formula & space group & case & functional & remark & binding energy (most stable structure identified, positive for attraction and negative for repulsion) [eV] \\
\hline
molybdenum & Im$\bar{3}$m, #229 & interstitial B paired with Al substituting for Mo, 108-atom host supercell & RPBE on rescaled r2SCAN geometries & not checked against measurements; too high if a lone guest has a lower form; the interaction reaches far, so further shells and periodic images may matter & 0.324 \\
ruthenium metal & P6$_{3}$/mmc, #194 & pair of boron and carbon interstitials, 96-atom host supercell & r2SCAN & not checked against measurements; may not be converged with the cell's size & 0.042 \\